With rev-vdW-DF2, we obtain for Al(CH3)3 adsorbed on the bare Ru(0001) surface (molecular adsorbate, areal density 0.99 nm⁻²) (remark: the same calculation in r2SCAN+rVV10 missed its lab check; at best metastable, as a reacted form is lower in r2SCAN+rVV10) an adsorption energy (against half a free Al2Me6 molecule) of -1.44 eV.
With PBE0-D3(BJ), we obtain for the gas-phase reaction SiMe3(NMe2) → SiHMe3 + MeN=CH2 a magnitude of the transition state's imaginary frequency of 653 cm-1, a C-H distance in the transition state (breaking bond) of 1.446 Å, a Si-N distance in the transition state (breaking bond) of 2.250 Å and a Si-H distance in the transition state (forming bond) of 1.656 Å.
With rev-vdW-DF2//r2SCAN+rVV10, we obtain for the reaction Al* + 3 F* + 2 CO(g) → Al vacancy + AlF3(CO)2(g) at a top Al atom (originally bonded to 5 F) on surface site with coordination number 5 on α-AlF₃(011̄2) (1.92 nm² supercell) (remark: not checked against measurements) an overall reaction energy per atom removed of 3.77 eV.
With HSE06 ΔSCF on r2SCAN geometries, we obtain for an In atom (neighbours O at 2.07, 2.09, 2.14, 2.18 and 2.28 Å; nearest metal Ga at 2.88 Å; 2.44 Å from the defect) at interstitial H (charge +1; as a hydroxyl; nearest metals Zn at 2.4 Å, Ga at 2.4 Å, In at 2.4 Å, Ga at 2.8 Å and In at 2.8 Å) in a-In–Ga–Zn–O with cation ratio In:Ga:Zn = 1:2:1 (remark: not checked against measurements; a learned potential made the glass; without the cell's charged background, about 0.2 eV higher per unit of positive charge) a core-level In 3d binding-energy shift (relative to its element's mean in the defect-free film) of 0.43 eV.
With PBEsol on HSE06 geometries, we obtain for the model's 11 In atoms bonded to two O and two P in the InP in a stack of Al₂O₃ on the In-terminated InP(001) surface (remark: atoms' shifts narrowly missed their lab check; one small model of the interface) a mean initial-state In 3d binding-energy shift (relative to the mean line inside the InP) of -0.28 eV, a lowest initial-state In 3d binding-energy shift (relative to the mean line inside the InP) of -0.96 eV and a highest initial-state In 3d binding-energy shift (relative to the mean line inside the InP) of -0.01 eV.
Calculations on the reaction Mo(MeCp)(CO)2(NO) → Mo(MeCp)(CO)(NO)* + CO* (Mo(MeCp)(CO)2(NO) = dicarbonyl(methylcyclopentadienyl)(nitrosyl)molybdenum) on bare W(110) (1.13 nm² cell) with RPBE//r2SCAN+rVV10 (remark: r2SCAN+rVV10 missed its lab check on barriers; the adsorbed molecule has a nearly broken bond) yield an activation barrier (from the adsorbed state) of 0.39 eV.
With optB88-vdW on rev-vdW-DF2 geometries, we obtain for an ordered monolayer of the aminosilane C10H17NSi (O-H* + R-SiMe2(NMe2) → O-SiMe2R* + HNMe2, R = phenyl) on (0001)-oriented α-Al₂O₃ with a hydroxylated surface (15.3 bridging OH sites/nm²) (remark: this kind of calculation missed its lab check; at one density or more, includes a rearrangement of the surface) a packing density with the lowest energy per molecule (out of 2.04, 2.56 and 3.41) of 2.04 molecules/nm².
Calculations on the surface reaction CH₃CH₂CH_ads → CH₃CH₂C_ads + H_ads on single-crystal Ir(211) with optB88-vdW//rev-vdW-DF2 (remark: not checked against measurements) yield a reaction energy (each species adsorbed separately) of -0.49 eV.
With RPBE//r2SCAN+rVV10, we obtain for the reaction Ga* + F* + SiCl4(g) → GaCl* + SiFCl3(g) at a top Ga atom (originally bonded to 3 F and 2 O) on F-terminated β-Ga₂O₃(010) (11.6 F/nm²) (1.37 nm² supercell) (remark: not checked against measurements; the surface is metastable, as it has a lower form) a reaction energy of the ligand's uptake of -0.68 eV.
With r2SCAN+rVV10, we obtain for one Ne atom in amorphous SiO₂ with one OH group per six Si atoms (Si₃₆O₇₅H₆ model) (bottleneck in one amorphous cell, ringed by 13 Si and 13 O atoms, centred 1.86 Å from the closest atom of the unperturbed matrix, shortest contact d(Ne–H) = 2.26 Å, at the TS) (remark: the glass is a bond-switching model; the top is approximate, as no saddle converged) a harmonic wavenumber of the guest with the glass held still (highest mode) of 260 cm-1 and a harmonic wavenumber of the guest with the glass held still (2nd highest mode) of 150 cm-1.
Calculations on the H-elimination step cyclo[C(CH₂CH₃)CH₂CH₂CH₂CH₂]* → cyclo[C(CH₂CH₃)CH₂CH₂CH₂CH]* + H* on a NiAl(110) slab with Al/Ni termination with RPBE//rev-vdW-DF2 (remark: not checked against measurements) yield a reaction energy (each species adsorbed separately) of -0.49 eV.
With PBEsol + Boltzmann transport, we obtain for L12 Al3Li(111) with 8.1 O atoms per nm², deposited at random and annealed (mean over 2 configurations, 111 Å² surface unit cell) (remark: the same calculation in r2SCAN missed its lab check on pure metals) a diffuseness 1 - p of electron scattering (share of drift momentum lost, 0 if specular) of 0.896 and an added resistivity times thickness per surface of a thick film of 12.67 μΩ cm nm.
Calculations on Y-doped wurtzite Al₀.₆₇Sc₀.₃₃N with Y on 8.33% of cation sites ((0001) epitaxial film, biaxial strain of -3%, alloy modelled by one Al₂₈Sc₁₆Y₄N₄₈ SQS, spatially uniform P reversal passing through hexagonal BN-like layers) with LDA (remark: not checked against measurements) yield a switching barrier of 313.6 meV per formula unit and an energy of the reversed state relative to the start, with the dopants left in place of 7.0 meV per formula unit.
With r2SCAN+rVV10, we obtain for polar orthorhombic (Pca21) HfO2 with In on 12.5% of the cation sites and compensating vacancies on 3.12% of the O sites (stress-free, one quasi-random Hf28In4O62 cell) a volume per cation site of 33.43 Å³ and a mean polar displacement of the anions from their fluorite sites of 0.246 Å.
With rev-vdW-DF2, we obtain for the elementary step CH₂NH₂* → CHNH₂* + H* on β-Mo₂N(001) (Mo/N termination) (remark: not checked against measurements; the program warned about an electronic state) a reaction energy (each species adsorbed separately) of 0.07 eV.
With rev-vdW-DF2//r2SCAN+rVV10, we obtain for the reaction Si4H10(g) → Si2H5* + Si2H5* (dissociative adsorption) at the two atoms of one dimer (bare Si and bare Si) on Si(001)-(2×1):Cl surface, apart from the reacting sites (2.36 nm² supercell) (remark: r2SCAN+rVV10 missed its lab check on barriers; a lower path may exist) an activation barrier (from the adsorbed state) of 0.68 eV, a transition-state energy (relative to the separated reactants) of -0.16 eV, a reverse barrier of 2.32 eV and an overall barrier (largest rise from any state to a later one) of 0.68 eV.
Calculations on the reaction Si* + F* + HNMe2(g) → Si(NMe2)* + HF(g) at a top Si atom (originally bonded to 3 O and 1 F) on amorphous SiO2 with 4.1 F per nm² (1.45 nm² cell) with r2SCAN+rVV10 (remark: not checked against measurements; a state may be metastable; one patch of a glass that a learned potential made) yield a reaction energy of the ligand's uptake of 0.76 eV.
Calculations on Al(N(CH3)2)3 adsorbed on Al-terminated Al3Ti(110) with optB88-vdW//rev-vdW-DF2 (remark: the same calculation in rev-vdW-DF2 missed its lab check on binding energies) yield a harmonic free energy of adsorption at 10 Pa (200 °C) of -1.14 eV, a harmonic free energy of adsorption at 10 Pa (300 °C) of -0.82 eV and a harmonic free energy of adsorption at 10 Pa (400 °C) of -0.50 eV.
Calculations on the gas-phase reaction MnCl3 → MnCl2 + Cl with a collision-limit estimate on ωB97M-V//PBE0-D3(BJ) (remark: not checked against measurements) yield a log10 of an upper bound on the high-pressure rate constant in s⁻¹ (200 °C) of -2.2, a log10 of an upper bound on the high-pressure rate constant in s⁻¹ (300 °C) of 0.9 and a log10 of an upper bound on the high-pressure rate constant in s⁻¹ (400 °C) of 3.0.
With DD-RSH-CAM, we obtain for a Ni-on-B substitution (Ni_B) in h-boron nitride [P6₃/mmc, hexagonal] (remark: this method missed its lab check on levels) a zero phonon line (electron capture at charge 0) of 3.88 eV, a relaxation energy (electron capture at charge 0) of 0.55 eV, a mean phonon energy (electron capture at charge 0) of 124 meV, a classical barrier to nonradiative capture (electron capture at charge 0) of 5.03 eV, an emission peak if radiative (electron capture at charge 0) of 3.33 eV and an emission width at 300 K (electron capture at charge 0) of 0.62 eV.
With r2SCAN+rVV10, we obtain for a top Zn atom (originally bonded to 5 F) carrying 1 NH3 on ZnF2(110) (1.65 nm² cell) a Bader charge of the Zn atom of 1.47 e, a total Bader charge of the ligands of 0.16 e, an outward displacement of the Zn atom of 0.17 Å, a length of the Zn atom's shortest bond to the surface of 2.03 Å and a number of the Zn atom's remaining bonds to the surface of 5.
Calculations on AlHI₂/RuAl(100) (Al-terminated) with rev-vdW-DF2 yield a shortest bond from adsorbate Al to surface Ru of 2.50 Å, a shortest bond from adsorbate Al to surface Al of 2.55 Å, a shortest bond from adsorbate H to surface Al of 1.78 Å, a shortest bond from adsorbate I to surface Al of 2.98 Å, a Al-H bond length within the adsorbate of 1.74 Å and a Al-I bond length within the adsorbate of 2.63 Å.
Calculations on the dissociation step *Ti(C₆H₆)(NH₃) → *Ti(C₆H₆) + *NH₃ on the (100) facet of TiN terminated by both N and Ti with optB88-vdW//rev-vdW-DF2 (remark: this method puts whole depositions too far uphill) yield a reaction energy (each species adsorbed separately) of 0.06 eV.
Calculations on the reaction imidazole → N2C3H3* + H* (by N-H scission) on amorphous HfO₂ surface with an OH density of 6.7 nm⁻² (cell footprint 1.19 nm², gas pressure set to 10 Pa) with transition-state theory on rev-vdW-DF2//r2SCAN+rVV10 (remark: this method missed its lab check on sticking probabilities; one patch of a glass that a learned potential made; with estimated vibrations) yield a log10 of the rate constant of the reaction from the adsorbed state in s⁻¹ (250 °C) of 7.1.
Calculations on an In atom (bonded to 6 O at 2.14 to 2.30 Å) in a-In–Ga–Zn–O with cation ratio In:Ga:Zn = 5:1:6 (sample 2, generated by quenching, no defect introduced) with HSE06 on r2SCAN geometries (remark: such values missed their lab check, which had only other elements; a learned potential made the glass) yield a quadrupole coupling C_Q of ¹¹⁵In of 102 MHz.
Calculations on the gas-phase silylation NiCp2 + SiH4 → Ni(SiH3)Cp + CpH with ωB97M-V//ωB97X-D3(BJ) (remark: not checked against measurements) yield an activation enthalpy at 298 K (from separated reactants, triplet path) of 169.9 kJ/mol.
Calculations on the gas-phase dissociation RhCp(C2H4)2⁺ → Rh(C2H4)2 + Cp⁺ with ωB97M-V//ωB97X-D3(BJ) (remark: not checked against measurements) yield a dissociation energy at 0 K of 4.88 eV.
Calculations on interstitial H near the interface of amorphous HfO2 on amorphous InGaZn4O7 (5.8 Å into the amorphous HfO2 from interface 2, bonded to 1 O at charge +1, bonded to 2 Hf at charge -1) with HSE06 (remark: one site in one model; shallow levels aren't counted; its depth differs with its charge) yield a stable charge across the gap of amorphous InGaZn4O7 of 1 e.
With optB88-vdW//rev-vdW-DF2, we obtain for the reaction WBr5* + SiCl3* → WBr4* + SiBrCl3* on Si-terminated tetragonal WSi2(112) (remark: the same calculation in rev-vdW-DF2 missed its lab check; further bonds break past the saddle) an activation barrier from the separately adsorbed reactants of 1.42 eV.
With HSE06, we obtain for Ga on In's site in InGaZnO4 [P2/m] (with its cations ordered, in its lowest form at each charge) (remark: not checked against measurements) a relaxation volume (charge 0) of -6.8 Å³, a slope of the formation energy with tensile biaxial strain in the (001) plane (charge 0) of 163 meV/% and a slope of the formation energy with tensile strain under uniaxial stress along [100] (charge 0) of 51 meV/%.
Calculations on an In atom (neighbours O at 2.12, 2.14, 2.20 and 2.38 Å; H at 1.74 Å; nearest metal Zn at 3.10 Å; 1.74 Å from the defect) at an O vacancy holding one H (charge -1; as H on metal; the missing O was bonded to 3 In; nearest metals In at 2.1 Å, In at 2.1 Å, In at 2.2 Å, Ga at 3.3 Å and In at 3.3 Å) in amorphous In-Ga-Zn oxide (In:Ga:Zn = 2:1:2) with HSE06 ΔSCF on r2SCAN geometries (remark: not checked against measurements; a learned potential made the glass; metals trap two of the electrons, and in HSE06 such forms are almost never as stable as charge +1; without the cell's charged background, about 0.2 eV higher per unit of positive charge) yield a core-level In 3d binding-energy shift (relative to its element's mean in the defect-free film) of -0.12 eV.
With rev-vdW-DF2, we obtain for RuCl₂ on the Ru/Si-terminated CsCl-type RuSi(110) surface a net Bader charge on the adsorbate of -1.15 e, a work function change on adsorption (one adsorbate per 0.97 nm²) of 0.18 eV and a highest harmonic wavenumber of the adsorbate of 330 cm-1.